Calculated properties

Task: estimate the r2SCAN + Boltzmann transport with a constant relaxation time result for H-phase Ti2AlN (r2SCAN-optimized geometry) (remark: this method missed its lab check on Hall coefficients for a constant mean free path).
Answer: low-field ordinary Hall constant at 295 K for a field applied along the a direction (positive if hole-like) -2.29 ×10⁻¹⁰ m³/C, ordinary Hall coefficient R0 in the low-field limit (T = 295 K, H ∥ c, negative for electrons) -2.54 ×10⁻¹⁰ m³/C and orientationally averaged weak-field ordinary Hall coefficient at 295 K -2.37 ×10⁻¹⁰ m³/C

Task: estimate the PBEsol + Boltzmann transport with a constant relaxation time result for NiAs-type PtSb (P63/mmc, no. 194) (r2SCAN-optimized geometry) (remark: the same calculation in r2SCAN missed its lab check on Hall coefficients for a constant mean free path).
Answer: low-field ordinary Hall constant at 295 K for a field applied along the a direction (positive if hole-like) -0.223 ×10⁻¹⁰ m³/C, ordinary Hall coefficient R0 in the low-field limit (T = 295 K, H ∥ c, negative for electrons) -1.66 ×10⁻¹⁰ m³/C and orientationally averaged weak-field ordinary Hall coefficient at 295 K -0.702 ×10⁻¹⁰ m³/C

Task: estimate the HSE06 + Boltzmann transport with a constant relaxation time result for As4 Ca1 Rh6 (P-6m2, no. 187) (r2SCAN-optimized geometry) (remark: the same calculation in r2SCAN missed its lab check on Hall coefficients for a constant mean free path).
Answer: low-field ordinary Hall constant at 295 K for a field applied along the a direction (positive if hole-like) -2.16 ×10⁻¹⁰ m³/C, ordinary Hall coefficient R0 in the low-field limit (T = 295 K, H ∥ c, negative for electrons) 1.09 ×10⁻¹⁰ m³/C and orientationally averaged weak-field ordinary Hall coefficient at 295 K -1.08 ×10⁻¹⁰ m³/C

Q: What does HSE06 + Boltzmann transport with a constant relaxation time give for Ga3 Ta5 (I4/mcm, no. 140) (r2SCAN-optimized geometry) (remark: the same calculation in r2SCAN missed its lab check on Hall coefficients for a constant mean free path; so anisotropic that a polycrystal's value can lie far from the mean)?
A: The low-field ordinary Hall constant at 295 K for a field applied along the a direction (positive if hole-like) is 9.05 ×10⁻¹⁰ m³/C, the ordinary Hall coefficient R0 in the low-field limit (T = 295 K, H ∥ c, negative for electrons) is 10.3 ×10⁻¹⁰ m³/C and the orientationally averaged weak-field ordinary Hall coefficient at 295 K is 9.47 ×10⁻¹⁰ m³/C.

Q: What does PBEsol + Boltzmann transport with a constant relaxation time give for A15 Nb3Os (r2SCAN-optimized geometry) (remark: the same calculation in r2SCAN missed its lab check on Hall coefficients for a constant mean free path)?
A: The ordinary Hall coefficient R0 in the weak-field limit at 295 K (negative for electron-like carriers) is 0.069 ×10⁻¹⁰ m³/C.

Task: estimate the PBEsol + Boltzmann transport with a constant mean free path result for La1 Pb1 Pd1 (P-62m, no. 189) (r2SCAN-optimized geometry) (remark: the same calculation in r2SCAN missed its lab check; so anisotropic that a polycrystal's value can lie far from the mean).
Answer: low-field ordinary Hall constant at 295 K for a field applied along the a direction (positive if hole-like) 4.48 ×10⁻¹⁰ m³/C, ordinary Hall coefficient R0 in the low-field limit (T = 295 K, H ∥ c, negative for electrons) -20.8 ×10⁻¹⁰ m³/C and orientationally averaged weak-field ordinary Hall coefficient at 295 K -3.94 ×10⁻¹⁰ m³/C

Task: estimate the PBEsol + Boltzmann transport with a constant mean free path result for Lu1 Ni1 Sn4 (Cmmm, no. 65) (crystal structure from r2SCAN, cell edges a, c, b in order of increasing length) (remark: the same calculation in r2SCAN missed its lab check; a component's sign depends on the scattering that is assumed; so anisotropic that a polycrystal's value can lie far from the mean).
Answer: low-field ordinary Hall constant at 295 K for a field applied along the a direction (positive if hole-like) -2.95 ×10⁻¹⁰ m³/C, ordinary low-field Hall coefficient RH for B ∥ b at 295 K (negative for electrons) -0.400 ×10⁻¹⁰ m³/C, ordinary Hall coefficient R0 in the low-field limit (T = 295 K, H ∥ c, negative for electrons) 0.569 ×10⁻¹⁰ m³/C and orientationally averaged weak-field ordinary Hall coefficient at 295 K -0.926 ×10⁻¹⁰ m³/C

Q: What does HSE06 + Boltzmann transport with a constant relaxation time give for Ge2 Re1 (C2/m, no. 12) (relaxed using the r2SCAN functional, b the shortest axis and a the longest) (remark: the same calculation in r2SCAN missed its lab check on Hall coefficients for a constant mean free path; a component's sign depends on the scattering that is assumed; so anisotropic that a polycrystal's value can lie far from the mean)?
A: The orientationally averaged weak-field ordinary Hall coefficient at 295 K is -5.50 ×10⁻¹⁰ m³/C.

Task: estimate the r2SCAN + Boltzmann transport with a constant mean free path result for As1 In1 Pd5 (P4/mmm, no. 123) (r2SCAN-optimized geometry) (remark: this method missed its lab check; a component's sign depends on the scattering that is assumed; the bands' parts of the mean Hall coefficient nearly cancel, so unequal scattering could change even its sign).
Answer: low-field ordinary Hall constant at 295 K for a field applied along the a direction (positive if hole-like) -2.94 ×10⁻¹⁰ m³/C, ordinary Hall coefficient R0 in the low-field limit (T = 295 K, H ∥ c, negative for electrons) 5.94 ×10⁻¹⁰ m³/C and orientationally averaged weak-field ordinary Hall coefficient at 295 K 0.022 ×10⁻¹⁰ m³/C

Q: What does r2SCAN+SOC + Boltzmann transport with a constant relaxation time give for Ga2 Ir1 (Cmcm, no. 63) (crystal structure from r2SCAN, cell edges a, c, b in order of increasing length) (remark: the same calculation in r2SCAN missed its lab check on Hall coefficients for a constant mean free path; the mean Hall coefficient's sign depends on the scattering that is assumed; so anisotropic that a polycrystal's value can lie far from the mean)?
A: The low-field ordinary Hall constant at 295 K for a field applied along the a direction (positive if hole-like) is -7.21 ×10⁻¹⁰ m³/C, the ordinary low-field Hall coefficient RH for B ∥ b at 295 K (negative for electrons) is 3.28 ×10⁻¹⁰ m³/C, the ordinary Hall coefficient R0 in the low-field limit (T = 295 K, H ∥ c, negative for electrons) is 2.59 ×10⁻¹⁰ m³/C and the orientationally averaged weak-field ordinary Hall coefficient at 295 K is -0.445 ×10⁻¹⁰ m³/C.

Task: estimate the LAK + Boltzmann transport with a constant relaxation time result for CuBe (Pm-3m) (r2SCAN structure) (remark: the same calculation in r2SCAN missed its lab check on Hall coefficients for a constant mean free path).
Answer: ordinary Hall coefficient R0 in the weak-field limit at 295 K (negative for electron-like carriers) 0.329 ×10⁻¹⁰ m³/C

Task: estimate the HSE06 + Boltzmann transport with a constant relaxation time result for Ca5 Pt3 (I4/mcm, no. 140) (r2SCAN-optimized geometry) (remark: the same calculation in r2SCAN missed its lab check on Hall coefficients for a constant mean free path).
Answer: low-field ordinary Hall constant at 295 K for a field applied along the a direction (positive if hole-like) 1.92 ×10⁻¹⁰ m³/C, ordinary Hall coefficient R0 in the low-field limit (T = 295 K, H ∥ c, negative for electrons) -2.51 ×10⁻¹⁰ m³/C and orientationally averaged weak-field ordinary Hall coefficient at 295 K 0.439 ×10⁻¹⁰ m³/C

Q: What does PBEsol + Boltzmann transport with electron-phonon scattering give for CsCl-type PdIn (remark: the same calculation in r2SCAN missed its lab check on Hall coefficients for a constant mean free path)?
A: The ordinary Hall coefficient R0 in the weak-field limit at 295 K (negative for electron-like carriers) is 0.719 ×10⁻¹⁰ m³/C and the phonon-limited Hall mobility μH at 295 K is 6.0 cm²/(V s).

Task: estimate the HSE06 + Boltzmann transport with a constant relaxation time result for Ca5Pd6Ge6 (Im-3m) (r2SCAN structure) (remark: the same calculation in r2SCAN missed its lab check on Hall coefficients for a constant mean free path; the mean Hall coefficient's sign depends on the scattering that is assumed).
Answer: ordinary Hall coefficient R0 in the weak-field limit at 295 K (negative for electron-like carriers) 0.200 ×10⁻¹⁰ m³/C

Q: What does r2SCAN + Boltzmann transport with electron-phonon scattering give for B2 LiAg (remark: this method missed its lab check on Hall coefficients for a constant mean free path)?
A: The ordinary Hall coefficient R0 in the weak-field limit at 295 K (negative for electron-like carriers) is -0.687 ×10⁻¹⁰ m³/C and the phonon-limited Hall mobility μH at 295 K is 9.1 cm²/(V s).

Task: estimate the r2SCAN+SOC + Boltzmann transport with a constant mean free path result for Sc3SnB (Pm-3m) (r2SCAN structure) (remark: the same calculation in r2SCAN missed its lab check; the mean Hall coefficient's sign depends on the scattering that is assumed).
Answer: ordinary Hall coefficient R0 in the weak-field limit at 295 K (negative for electron-like carriers) 4.10 ×10⁻¹⁰ m³/C